Computed values

[HSE06] Si-I, divacancy (V2) (V_Si–V_Si), charge -1, spin 1/2, about Cs symmetry, nucleus: Si with 4 Si at 2.36 to 2.40 Å, 4.32 Å from the atom with the most spin, mean of 2 alike (remark: the ground state is unsure; may not be the lowest state of this charge; may be spin-contaminated; not the lowest state that a search found; the isotropic part lacks core polarization): isotropic ²⁹Si hyperfine coupling a = -31.4 MHz, axial ²⁹Si hyperfine coupling b (A∥ = a + 2b) = -4.30 MHz